First-principles data

## a shorted capacitor of wurtzite AlN (0001) between Pt(111) electrodes, 8 cation planes thick, fcc Pt strained to fit the film, abrupt single-domain model, with 2/3 N added for each outermost cation at its top interface
r2SCAN+rVV10 results
remark: not checked against measurements; an electrode reconstructed
ΦBn(P↑) − ΦBn(P↓), averaged over both interfaces: -0.24 eV
excess energy of the P↑ state over the P↓ state: -1.33 J/m2
top-electrode bias that makes the up and down polarization states degenerate, to first order: 0.50 V

## short-circuited W(110)/wurtzite Al₀.₆₇Sc₀.₃₃N(0001)/W(110) capacitor, 8 cation planes thick, ordered alloy with zigzag chains of the rarer cation, bcc W strained to fit the film, abrupt single-domain model, with 1/3 N added for each outermost cation at its top interface
LDA on r2SCAN+rVV10 geometries results
remark: not checked against measurements
ΦBn(P↑) − ΦBn(P↓), averaged over both interfaces: -0.07 eV
excess energy of the P↑ state over the P↓ state: -0.69 J/m2